Within mBJ, H₄Li₃Na (Pmmm) (remark: doubtful) is found to have a hole effective mass mh* harmonically averaged over directions of 1.134 mₑ. Within r2SCAN, O₅SnW (Pmc2₁) is found to have a hole effective mass mh* harmonically averaged over directions of 4.742 mₑ. alpha-Cl₉Cs₃Sb₂ (P321) (-0.75% biaxial strain in the (11-20) plane) was studied in PBE, where its hole effective mass mh* harmonically averaged over directions equals 0.958 mₑ, its E_strain equals 0.325 meV atom⁻¹ and its average in-plane normal stress (+ tensile, − compressive) equals -0.134 GPa. α-B₃BiO₆ (+0.75% biaxial strain in the (100) plane) was studied in PBEsol, where its hole effective mass mh* harmonically averaged over directions equals 1.619 mₑ.